| formula | space group | system | method | remark | result |
|---|---|---|---|---|---|
| monoclinic ZrO2 | No. 14 | silver substituting for zirconium (AgZr), in its lowest form at each charge | hybrid DFT (HSE06) | the supercell may bias an open shell's anisotropy; not checked against measurements | lowest principal value of the elastic dipole (positive if it expands the crystal) (charge -2, Fermi level at the valence band top) 1.4 eV; middle principal value of the elastic dipole (positive if it expands the crystal) (charge -2, Fermi level at the valence band top) 10.2 eV; highest principal value of the elastic dipole (positive if it expands the crystal) (charge -2, Fermi level at the valence band top) 15.7 eV |
| alpha-quartz SiO2 | - | vacancy–magnesium complex (VO–MgSi), charge +1, spin 1/2, about C1 symmetry, nucleus: O with 2 Si at 1.59 to 1.61 Å, 2.56 Å from the atom with the most spin | hybrid DFT (HSE06) | HSE06, which gave the structure, may spread the hole too far | principal ¹⁷O hyperfine value (smallest in size) 0.36 MHz; principal ¹⁷O hyperfine value (middle in size) 0.72 MHz; principal ¹⁷O hyperfine value (largest in size) -18.1 MHz; core-polarization part of the isotropic ¹⁷O hyperfine coupling 4.83 MHz |
| InAs (F-43m) with Si on 6.25% of the As sites (1.1×10²¹ cm⁻³) | - | periodic array of neutral dopants, at the undoped r2SCAN+rVV10 lattice, no spin-orbit coupling | DFT (r2SCAN) | not checked against measurements | Fermi level below the valence band edge 0.257 eV; Fermi level below the conduction band edge 0.421 eV |
| reduced-density amorphous InGaZnO4 (ρ = 5.24 g cm⁻³) | - | Zn atom (bonded to 4 O; to 3 O without the defect; 3.43 Å from the defect) at interstitial H (charge +1; as a hydroxyl; nearest metals Ga at 2.3 Å, Zn at 2.5 Å, In at 2.6 Å, Ga at 2.8 Å and Zn at 3.4 Å) | DFT (r2SCAN) | not checked against measurements; a learned potential made the glass; includes a lasting rearrangement of the glass; without the cell's charged background, about 0.2 eV higher per unit of positive charge; with the core hole its sign may differ | initial-state Zn 1s binding-energy shift (relative to its element's mean in the defect-free film) 0.18 eV; initial-state Zn 1s binding-energy shift (relative to the same atom without the defect) -0.15 eV |
| SiCl2OC(CH3)(CHC(CH3)(O))* → acac* + SiCl2* on the Si-terminated PtSi(011) surface (b < a < c) | - | acac: acetylacetonate | harmonic transition-state theory on optB88-vdW//rev-vdW-DF2 | the same calculation in rev-vdW-DF2 missed its lab check on barriers; the barrier may be far too high, as the path may not begin at the reactant's lowest pose | log10 of the forward rate constant in s⁻¹ (200 °C) -2.1; log10 of the forward rate constant in s⁻¹ (300 °C) 0.8; log10 of the forward rate constant in s⁻¹ (400 °C) 2.8; log10 of the backward rate constant in s⁻¹ (300 °C, per site at unit coverages) 6.3 |
| amorphous oxide of In and Ga in the atomic ratio 1:5 | - | O atom (neighbours Ga at 1.82 Å (which has 4 O), Ga at 1.87 Å (3 O), Ga at 2.03 Å (5 O); 3.07 Å from the defect) at an O vacancy (charge +1; the missing O was bonded to 3 Ga; nearest metals Ga at 1.7 Å, Ga at 1.9 Å, Ga at 2.3 Å, In at 3.5 Å and Ga at 3.7 Å) | LAK on r2SCAN geometries | not checked against measurements; a learned potential made the glass; this form is never the stable one in HSE06 | isotropic ¹⁷O hyperfine coupling -29.8 MHz; principal ¹⁷O hyperfine value (smallest in size) -16.5 MHz; principal ¹⁷O hyperfine value (middle in size) -16.9 MHz; principal ¹⁷O hyperfine value (largest in size) -55.8 MHz |
| an O vacancy near the interface of SiO2 on Si3N4 | - | 2.7 Å into the amorphous SiO2 from interface 1, at a site bonded to 2 Si | hybrid DFT (HSE06) | one site in one model; this method missed its lab check | effective correlation energy U (charge +1) 0.29 eV; effective correlation energy U (charge 0) 2.65 eV; effective correlation energy U (charge -1) 0.76 eV |
| non-crystalline In–Ga–Zn oxide with [In]:[Ga]:[Zn] = 1:1:4 | - | In atom (bonded to 6 O at 2.09 to 2.41 Å), defect-free, quenched sample 2 | HSE06 on r2SCAN geometries | such values missed their lab check, which had only other elements; a learned potential made the glass | quadrupole coupling C_Q of ¹¹⁵In -120 MHz |
| the aqueous cleavage of the Si-C bond of Si(OH)3-C2H5 (a cluster model of a low-k film, as made or after a plasma) by HF | - | 3 further explicit waters, etchant at 1 mol/L, associative path | LC-ωPBE-D3(BJ)/SMD//B3LYP-D4 | this method missed its lab check; the change with temperature is unreliable | log10 of the Eyring rate per bond in s⁻¹ (80 °C, 1 mol/L of etchant) -13.2 |
| bare (0001)-oriented β-Si3N4 surface | - | O atom (in OH; bonded to H, and to Si of the surface; donating an H bond to N) of reacted acetic acid (split into C2H3O (on N and Si) and OH (on Si)), coverage 0.67 per nm² | PBEsol ΔSCF on r2SCAN+rVV10 geometries | not checked against measurements; the surface is metastable, as it has a lower form; other products may be lower | core-level O 1s binding-energy shift (relative to O bonded to H and C in gaseous AcOH) -2.76 eV |
| tetragonal (P42/nmc) phase of Hf0.5Zr0.5O2 doped with Co on 6.25% of cation sites, with 3.12% of the O sites vacant for charge compensation | - | stress-free, one quasi-random Hf15Zr15Co2O62 cell | r2SCAN+rVV10 | - | effective coordination number of Co 5.0; mean bond length of Co 2.068 Å; effective coordination number of Hf 6.5; mean bond length of Hf 2.129 Å; effective coordination number of Zr 6.9; mean bond length of Zr 2.157 Å |
| OH/NiSi(010) (Ni/Si-terminated, axis convention b < a < c) | - | - | RPBE//rev-vdW-DF2 | the same calculation in rev-vdW-DF2 missed its lab check | formation energy (against H2O(g) and H2(g)) -0.84 eV |
| pair of neutral Cr and Tl atoms in vacuum | - | lowest electronic state found, the interaction energy over the bare nuclei's repulsion | scalar-relativistic r2SCAN | not checked against measurements; lacks spin-orbit coupling, which matters here | screening function (1.6 Å apart) 0.000945; screening function (1.8 Å apart) 0.000446; screening function (2 Å apart) 0.000183; screening function (2.2 Å apart) 4.77e-05; screening function (2.4 Å apart) -3.01e-05; screening function (2.6 Å apart) -7.55e-05 |
| CH3OH adsorbed at the Ni-terminated (100) face of δ-Ni2Si, with axes b < a < c | - | - | optB88-vdW//rev-vdW-DF2 | the same calculation in rev-vdW-DF2 missed its lab check on binding energies | harmonic free energy of adsorption at 10 Pa (200 °C) 0.33 eV; harmonic free energy of adsorption at 10 Pa (300 °C) 0.56 eV; harmonic free energy of adsorption at 10 Pa (400 °C) 0.79 eV |
| a-SiOC (9 at.% C, H-free, Si42C10O64 supercell) | - | reaction Si-O + H2 → Si-H + H-O of one molecule with one Si-O bond, at one 1.67 Å bond picked for a low transition state, with the attacked Si bonded to 4 O, and the leaving O to 2 Si at an angle of 158° to the bond | r2SCAN on r2SCAN+rVV10 geometries | barely checked against measurements; the glass is a bond-switching model; probably about 0.2 eV too low, to judge by coupled cluster on molecules | transition-state energy (relative to the free gas and the empty glass) 1.56 eV; activation barrier (from the molecule's lowest state beside the bond) 1.60 eV |
| the gas-phase dissociative electron attachment e⁻ + LaBr → La + Br⁻ | - | - | r2SCAN-D4//ωB97X-D3(BJ) | not checked against measurements; includes a large, rough spin-orbit shift; a ground state's spin is unsure; an atom's spin-orbit lowering may be too small | thermochemical threshold energy at 0 K 1.17 eV |
| Ru | P63/mmc | under a constant hydrostatic pressure of 8 GPa, in tension along [0001], other stresses relaxed, stress and strain counted from the hydrostatic state | DFT (r2SCAN) | past the first instability in r2SCAN | strain enthalpy (at 10% tensile strain) 214.9 meV/atom; strain enthalpy (at 12.5% tensile strain) 317.3 meV/atom; strain enthalpy (at 15% tensile strain) 428.7 meV/atom; strain enthalpy (at 17.5% tensile strain) 543.2 meV/atom; strain enthalpy (at 20% tensile strain) 656.9 meV/atom; strain enthalpy (at 22.5% tensile strain) 768.6 meV/atom |
| a bilayer of α-In2Se3-type Ga2Se3 (fourfold side down) in AbBcA CbBaC stacking | - | sites lettered from the bottom, anions in capitals | optB86b-vdW | not checked against measurements; rough, as the gap is nearly or fully closed | valence band maximum relative to the vacuum above -6.138 eV; conduction band minimum relative to the vacuum above -6.098 eV |
| non-crystalline In–Ga–Zn oxide with [In]:[Ga]:[Zn] = 1:3:2 | - | Ga atom (bonded to 4 O; 3.60 Å from the defect) at interstitial H (charge -1; as H on metal; nearest metals Zn at 1.7 Å, Zn at 2.1 Å, Ga at 2.5 Å, In at 3.2 Å and Zn at 3.4 Å) | LAK on r2SCAN geometries | such values missed their lab check; a learned potential made the glass; usually not the lowest form at this charge | quadrupole coupling C_Q of ⁷¹Ga -22.8 MHz |
| chlorine-assisted abstraction N2H4* + Cl* → NH2NH* + HCl* on Rh(111) precovered with 6.0 Cl per nm² | - | 1.01 nm² cell | rev-vdW-DF2 | - | N-H distance in the transition state (breaking bond) 2.29 Å; H-Cl distance in the transition state (forming bond) 1.34 Å; magnitude of the transition state's imaginary frequency (rigid slab) 466 cm-1; net Bader charge on the adsorbate in the transition state 0.03 e; zero-point correction to the forward barrier -0.17 eV |
| CoSi2 | Fm-3m | free-standing 1.84 nm thick (111) film, 18 atomic layers, both faces Si-terminated and cut 0.77 Å above the next Co layer, with 8.2 N atoms/nm² adsorbed in an ordered layer on the top face | RPBE on rescaled r2SCAN geometries | - | density of states at the Fermi level (per atom of the conductor) 0.400 states/(eV atom) |
| amorphous Si28B24N54C8H10 cell representing SiBCN with 8 at.% H | - | reaction Si-C + H2O → Si-OH + H-C of one molecule with one Si-C bond, at one 2.01 Å bond picked as typical, with the attacked Si bonded to 2 N and 2 C, and the leaving C to 4 Si at angles of 91°, 115° and 117° to the bond | rev-vdW-DF2 on r2SCAN+rVV10 geometries | the same calculation in r2SCAN+rVV10 missed its lab check on reaction energies; the glass is a bond-switching model; other bonds change too; this glass's gap and easiest reactions may be those of defects | reaction energy (from the free gas and the empty glass, negative if favourable) 1.33 eV |
| wurtzite AlN | P63mc | C on N's site next to interstitial H, charge -1, spin 1/2, about Cs symmetry, nucleus: Al with 1 H at 1.80 Å, 3 N at 1.92 Å and 1 C at 1.96 Å, 1.8 Å from the atom with the most spin | r2SCAN on HSE06 geometries | this charge is never the stable one | quadrupole coupling eQVzz/h of ²⁷Al -3.24 MHz; net spin on the atom (in its Voronoi cell) 0.019 electrons |
| amorphous hydrogenated silicon carbonitride (a-SiCN:H) containing 39 at.% hydrogen (Si36N22C28H54 model) | - | one NO molecule, at one cell's lowest site, centred 2.24 Å from the nearest atom of the undisturbed glass, closest contact N to H 2.24 Å, at rest | r2SCAN+rVV10 | the glass is a bond-switching model; the search can miss sites where the gas takes an electron or reacts | Bader charge of the molecule -0.09 e; share of the free molecule's spin that stays on it 0.97; bond length in the molecule 1.171 Å; largest displacement of an atom of the glass 0.47 Å; strain energy of the glass 0.04 eV |